{"formula": "4H-SiC", "sg": "P63mc", "case": "O interstitial defect (O_i), 4H polytype, charge -1, spin 1/2, about Cs symmetry, nucleus: C with 4 Si at 1.86 to 1.87 Å, 1.86 Å from the atom with the most spin, mean of 2 alike", "xc": "HSE06", "remark": "this charge is never the stable one; probably depends on the cell's size", "principal ¹³C hyperfine value (smallest in size) [MHz]": 31.6, "principal ¹³C hyperfine value (middle in size) [MHz]": 32.1, "principal ¹³C hyperfine value (largest in size) [MHz]": 34.3, "core-polarization part of the isotropic ¹³C hyperfine coupling [MHz]": 0.88}